compound, symmetry, case, theory, remark, result
BeGaAlO4, "Pnma, #62", interstitial F atom (F_i), "r²SCAN, against HSE06's band edges", -, acceptor energy level E_A measured from the top of the valence band 3.39 eV; ionisation energy of the defect's deepest level with respect to the closer band edge 3.12 eV
KPt5Ge2, "I4/mcm, #140", -, r2SCAN meta-GGA, -, cell volume per atom 22 A^3/atom
Ca4N2F, "R-3m, #166", -, r2SCAN meta-GGA, -, total magnetic moment per atom 0.0 μB/atom
Pd4Hg3Cd, I4/mmm, -, r2SCAN meta-GGA, -, ΔE_f -0.3 eV/atom
ordered InTe0.5Se0.5, "P-6m2, #187", -, r²SCAN+rVV10, -, ρ_calc 5.58 g/cc; signed distance to the hull of all other phases (positive above) 19 meV atom⁻¹; cohesive energy per atom 3.15 eV/atom
Hg2CdZnS4, "P2, #3", -, r2SCAN meta-GGA, -, total magnetic moment per atom 0.0 μB/atom
Rb4Ag3Cl10, "I4/mmm, #139", -, r²SCAN+rVV10, -, elongation of the equilibrium morphology 1; flatness of the Wulff construction 1.63; Wulff area fraction of the main facet family 47 %; ⟨γ⟩_Wulff 0.24 J m⁻²; formation energy of a 5 nm nanoparticle -1.411 eV/atom
NiCu2Be3, P-3m1, "(10-12) surface, no spin", r2SCAN meta-GGA, -, surface energy 2.0 J m⁻²
Ca2SiS4, "P21, #4", -, r2SCAN meta-GGA, -, ρ_calc 2.50 g/cc; signed distance to the hull of all other phases (positive above) 39 meV atom⁻¹; cohesive energy per atom 4.68 eV/atom
FeTiTe, "F-43m, #216", -, r²SCAN+rVV10, -, total magnetic moment per atom 0.0 μB/atom
Ta5CN4, "P63/mmc, #194", "neutral C-site vacancy (V_C), C-rich", r2SCAN meta-GGA, -, ΔE_f 1.8 eV
(001) BaNiGaO surface, "P4/nmm, #129", no spin, r2SCAN meta-GGA, -, work function 1.2 eV
Fe11B3, "Fm-3m, #225", -, r2SCAN meta-GGA, -, shear modulus of elasticity 90 GPa; Young's modulus 232 GPa
Ca2HfGeO6, P21/c, -, HSE06 hybrid DFT, -, computed E_g 6.3 eV
Ca12Hf5GeO24, P-1, -, r2SCAN meta-GGA, -, computed E_g 4.0 eV
V6NiPd, Pm-3, -, r2SCAN meta-GGA, -, computed E_g 0.0 eV
K3YSc2Se2S4, "C2/m, #12", -, HSE06 hybrid DFT, -, cell volume per atom 25 A^3/atom
AuCu3-type LaPb3, -, -, r2SCAN meta-GGA, -, shear modulus of elasticity 18 GPa; Young's modulus 48 GPa
Ba2IrPtSi2, "P21, #4", -, r2SCAN meta-GGA, -, ρ_calc 8.06 g/cc; signed distance to the hull of all other phases (positive above) 42 meV atom⁻¹; cohesive energy per atom 5.29 eV/atom; electronic density of states at the Fermi level N(E_F) 0.61 per eV per atom
CsEuF4, Pnma, -, r2SCAN meta-GGA, with most of the surface rearranged, ⟨γ⟩_Wulff 0.37 J m⁻²; Wulff area fraction of the main facet family 33 %; flatness of the Wulff construction 1.03; elongation of the equilibrium morphology 1.02; sphericity (Wulff construction) 0.93; formation energy of a 5 nm nanoparticle -3.594 eV/atom
Ca3Pd2, "R-3, #148", -, r2SCAN meta-GGA, -, cell volume per atom 26 A^3/atom
Ba2InAsTe2, "Pnma, #62", -, r²SCAN+rVV10, -, ΔE_f -1.4 eV/atom
BiMo2O6, C2/c, -, r2SCAN meta-GGA, -, incompressibility 132 GPa
ScHfZr2N4, R-3m, -, r2SCAN meta-GGA, -, ΔE_f -2.0 eV/atom